RPBE on r2SCAN geometries gives one impact of a neutral 15 eV Ar atom on bromine-terminated silicon (100) in the 2×1 reconstruction (one Br at each end of every dimer) (incident along the normal, on a line that passes 0.93 Å from Br 2.1 Å above the top and 0.70 Å from Si at the top, slab at 0 K) (remark: not checked against measurements; one trajectory, not a mean) a lasting energy change (of the relaxed slab and whatever left it, at rest, over the untouched slab and the free projectile) of 3.44 eV.